1. near-interface oxygen vacancy with H and F added to it in the a-SiO2/a-InGaZnO4 stack (model 2), 5.7 Å into the a-SiO2 from interface 1: r2SCAN meta-GGA (remark: one site in one model; not checked against measurements) binding energy (positive if bound) relative to a free H atom and a free F atom (charge 0 before and after) 8.26 eV, binding energy (positive if bound) relative to a free H atom and a free F atom (Fermi level at the VBM of amorphous InGaZnO4) 6.70 eV, binding energy (positive if bound) relative to a free H atom and a free F atom (Fermi level at mid-gap of amorphous InGaZnO4) 8.21 eV, binding energy (positive if bound) relative to a free H atom and a free F atom (Fermi level at the CBM of amorphous InGaZnO4) 8.26 eV
2. pristine Mo(110), (diethylamino)trimethylsilane adsorbed, 1.12 nm² surface unit cell, gas-phase pressure of 10 Pa: transition-state theory on optB88-vdW//r2SCAN+rVV10 (remark: not checked against measurements) log10 of the equilibrium site occupancy (fraction of sites) by the intact molecule at 250 °C, neglecting reactions -5.0
3. lone Hf atom on a substrate-free pristine GaSe single layer: r2SCAN+rVV10 (remark: this method missed its lab check; the highest hop lies on one face, not in the crossing) E_TS − E_free atom for penetration through the sheet -0.98 eV, relative energy of the pass-through transition state (zero: Hf atom in its bulk) 5.70 eV
4. InP:Mg (F-43m, N_Mg = 6.1×10²⁰ cm⁻³, 3.12% of In sites), ordered neutral dopants, r2SCAN+rVV10 lattice parameters of the pristine host, spin-orbit coupling neglected: r2SCAN meta-GGA (remark: the same calculation in HSE06 missed its lab check) ΔE_BM (pristine host, rigid-band model, equal hole density) 0.324 eV, rigid-band optical mass of the undoped host at the same hole density 0.512 m_e, ħω_p (unscreened, undoped host in the RBA, equal hole density) 1.28 eV
5. interstitial N in a stack of orthorhombic Hf0.5Zr0.5O2 between W(001) electrodes with 6.0 more O per nm², in the outermost atomic layer of the electrode at interface 1, areal density 7.5×10¹³ cm⁻²: HSE06 hybrid DFT (remark: one site in one model; not checked against measurements) formation energy at the Fermi energy of the electrode, using the N2 molecule as the chemical potential reference -1.68 eV
6. Si-doped t-HfO2 (P42/nmc, 6.25% Si on cation sites), +3% biaxial strain relative to the polar phase's (111) plane, lowest-energy orientation for this phase, one Hf30Si2O64 SQS cell: r2SCAN+rVV10 (remark: the tetragonal cell is distorted, and is tetragonal only on average) volume/cation 33.65 Å³, half the trace of the in-plane stress tensor (tensile positive) 4.0 GPa
7. a-In2O3, O atom (bonded to 3 In; 2.86 Å from the defect) at interstitial H (charge -1; as a hydroxyl; nearest metals In at 2.6 Å, In at 2.7 Å, In at 2.8 Å, In at 2.8 Å and In at 3.1 Å): r2SCAN meta-GGA (remark: such values missed their lab check; a learned potential made the glass; it may ionize in a larger cell; metals trap two of the electrons, and in HSE06 such forms are almost never as stable as charge +1; includes a lasting rearrangement of the glass) ¹⁷O quadrupole coupling constant (C_Q) 6.06 MHz, EFG asymmetry parameter η 0.30
8. a-InGaZnO (In:Ga:Zn = 2:1:1), O atom (bonded to 1 In and 2 Ga; 3.38 Å from the defect) at interstitial H (charge +1; as a hydroxyl; nearest metals Ga at 2.5 Å, In at 2.7 Å, In at 3.0 Å, In at 3.3 Å and Zn at 3.5 Å): r2SCAN meta-GGA (remark: such values missed their lab check; a learned potential made the glass) ¹⁷O quadrupole coupling constant (C_Q) 4.88 MHz, EFG asymmetry parameter η 0.56
9. gas-phase dissociative electron attachment e⁻ + Nb(NtBu)(NEt2)2 → Nb(NEt2)2⁻ + NtBu: PBE0-D3(BJ)//ωB97X-D3(BJ) (remark: not checked against measurements; the double hybrid and the other functionals disagree) E_th (thermochemical, 0 K) 5.03 eV
10. pristine W(110), reaction AlMe2(OiPr) → AlC4H10O* + CH3* (AlMe2(OiPr) = isopropoxodimethylaluminium) at a full inhibitor layer of (dimethylamino)trimethylsilane (bound by SiMe3(NMe2) → SiC5H14N* + ½ H2; 2.0 per nm²), 1.48 nm² periodic slab model: optB88-vdW//r2SCAN+rVV10 (remark: not checked against measurements; from a constrained structure, not a true saddle; the top may be a constrained point on the way into the layer) apparent activation energy relative to the separated reactants 0.40 eV, shift of the transition-state energy by the inhibitor, inhibited less uninhibited surface, each at its best site 2.94 eV
11. clean Si(111)-2×2 with adatoms, band of the rock of SiH3 bonded to Si (2 modes per cell) at the reacting site after the step SiH4(g) → SiH3* + H* (at an adatom and the nearest rest atom (bare Si and bare Si)), slab model with a cell area of 1.5 nm²: r2SCAN+rVV10 (remark: not checked against measurements; this method's intensities are noisy on Si and Ge, and weak ones by twofold or more; the product may have lower forms) I_IR per cell (E ⊥ surface) 0.5 km/mol
12. Cu2SnTe3 (Imm2), r2SCAN structure, axes a < c < b: LAK + Boltzmann transport with a constant mean free path (remark: the same calculation in r2SCAN missed its lab check; without dispersion, so weakly bound layers or chains may lie too far apart; its Fermi surface is small, so slight doping could change this greatly; it has a gap, or nearly one, in some functional, so may be no metal; a component's sign depends on the scattering that is assumed; so anisotropic that a polycrystal's value can lie far from the mean) low-field ordinary Hall constant at 295 K for a field applied along the a direction (positive if hole-like) -304 ×10⁻¹⁰ m³/C, ordinary Hall effect (OHE) coefficient in a weak b-axis magnetic field at 295 K (negative for electrons) 195 ×10⁻¹⁰ m³/C, low-field ordinary R_H (295 K, H ∥ c) -385 ×10⁻¹⁰ m³/C, orientation-averaged normal Hall coefficient at 295 K (low field, negative for n-type conduction) -165 ×10⁻¹⁰ m³/C
13. Zr(N(CH3)2) adsorbed on Si-terminated ZrSi2(021) (axes c < a < b): RPBE//rev-vdW-DF2 (remark: the same calculation in rev-vdW-DF2 missed its lab check) formation energy (reference phases: Zr(s), CH4(g), NH3(g), H2(g)) 0.72 eV
14. TaC (Fm-3m), Cu on C's site, rich limits set by the pure elements or spontaneous vacancies, ignoring other compounds: optB86b-vdW on r2SCAN geometries (remark: not checked against measurements) defect formation energy of dissolved Cu, Ta-rich chemical potentials, bulk Cu reference 2.58 eV, defect formation energy of dissolved Cu, C-rich chemical potentials, bulk Cu reference 3.17 eV
15. Nb-doped ZnO (P63mc, 2.78% of Zn sites substituted, 1.2×10²¹ cm⁻³), periodic array of neutral dopants, at the undoped r2SCAN lattice, site symmetry m, no spin-orbit coupling: LAK on r2SCAN geometries (remark: not checked against measurements; another form is close in energy, and other methods may prefer it) E_F − E_CBM of the pure host at equal electron concentration with a homogeneous compensating background charge 1.185 eV
16. amorphous Al2O3 surface with an OH density of 7.2 nm⁻², N,N-dimethylaniline adsorbed, 1.11 nm² surface unit cell, gas-phase pressure of 10 Pa: transition-state theory on HSE06-D3(BJ)//r2SCAN+rVV10 (remark: not checked against measurements; one patch of a glass that a learned potential made; the slab has a lower form) log10 of the equilibrium site occupancy (fraction of sites) by the intact molecule at 250 °C, neglecting reactions -2.6